Calculated properties

Task: estimate the HSE result for Cd2I3Br (space group Cmc21).
Answer: net magnetization 0.00 μB/atom

Q: What does r²SCAN give for In3SbO6 (space group R-3)?
A: The net magnetization is 0.00 μB/atom.

Task: estimate the r2SCAN+rVV10 result for Ni2SnBr6 (space group P-31c).
Answer: net magnetization 0.00 μB/atom

Task: estimate the r²SCAN result for Li8Th3ZrTe12 (space group P2).
Answer: net magnetization 0.00 μB/atom

Task: estimate the GGA-PBEsol result for BaIrSi (space group Cmce).
Answer: net magnetization 0.00 μB/atom

Q: What does r²SCAN give for Tl4Pa5O15 (space group P4/mmm)?
A: The net magnetization is 0.00 μB/atom.

Q: What does r²SCAN give for SrCuSi (space group P2_13)?
A: The net magnetization is 0.00 μB/atom.

Task: estimate the r2SCAN+U result for Sc3IrV4O16 (space group P2).
Answer: net magnetization 0.00 μB/atom

Task: estimate the r²SCAN result for CsTi3O3 (space group C2/m).
Answer: net magnetization 0.00 μB/atom

Q: What does r²SCAN give for Rb2YPd5As2 (space group Cmcm)?
A: The net magnetization is 0.00 μB/atom.

Q: What does r2SCAN0 give for anatase-type ZrO2 (space group I41/amd)?
A: The net magnetization is 0.00 μB/atom.

Task: estimate the r²SCAN result for Co3Pt (space group P2/m).
Answer: net magnetization 1.56 μB/atom

Task: estimate the GGA-PBEsol result for Y3PtC (space group Cmcm).
Answer: net magnetization 0.00 μB/atom

Q: What does r²SCAN give for FeNi5Ga2 (space group P4/mmm)?
A: The net magnetization is 0.51 μB/atom.

Task: estimate the r2SCAN+rVV10 result for Sr2Si5N8 (space group Pmn2_1).
Answer: net magnetization 0.00 μB/atom

Task: estimate the r²SCAN result for Hg2Zn3GeP2Se4 (space group P-4m2).
Answer: net magnetization 0.00 μB/atom

Task: estimate the r2SCAN+rVV10 result for indium nitride (space group R3m).
Answer: net magnetization 0.00 μB/atom

Q: What does r²SCAN give for Ni10Cu8O (space group P-3m1) (remark: the magnetic order is undecided)?
A: The net magnetization is 0.36 μB/atom.

Q: What does r²SCAN give for In8Ga6MoSiF32 (space group C2/m)?
A: The net magnetization is 0.00 μB/atom.

Q: What does r²SCAN give for LaCuGe3 (space group P2/m)?
A: The net magnetization is 0.00 μB/atom.

Q: What does r²SCAN give for NbSiO4 (space group I4_1/amd)?
A: The net magnetization is 0.00 μB/atom.

Q: What does r2SCAN+rVV10 give for Hf2TaCl (space group R-3m)?
A: The net magnetization is 0.00 μB/atom.

Q: What does r2SCAN+rVV10 give for Ra3In4Se5 (space group P-3m1)?
A: The net magnetization is 0.00 μB/atom.

Task: estimate the r²SCAN result for CsPd4S2 (space group Cmmm).
Answer: net magnetization 0.00 μB/atom

Task: estimate the r²SCAN result for ordered AlAs0.0625P0.9375 (space group P2/m).
Answer: net magnetization 0.00 μB/atom

Q: What does GGA-PBEsol give for CePt12 (space group I4/mmm)?
A: The net magnetization is 0.00 μB/atom.

Task: estimate the r²SCAN result for ZnAlON (space group Pmn2_1).
Answer: net magnetization 0.00 μB/atom

Q: What does r²SCAN give for CaZn(AsO4)(OH) (space group P212121)?
A: The net magnetization is 0.00 μB/atom.

Task: estimate the r²SCAN result for MgRu2OsGeSi3 (space group P-1).
Answer: net magnetization 0.00 μB/atom

Q: What does r2SCAN+rVV10 give for InF3 (space group Pnma)?
A: The net magnetization is 0.00 μB/atom.

Measurements on NdFeSi (P4/nmm) find a saturation moment per atom of 0.467 μB (PbFCl type).
Q: What does r2SCAN+rVV10 give for NdFeSi (space group P4/nmm) (remark: 4f moments left out)?
A: The net magnetization is 0.00 μB/atom.

Q: What does HSE give for ScGaAl2N4 (space group Cmc2_1)?
A: The net magnetization is 0.00 μB/atom.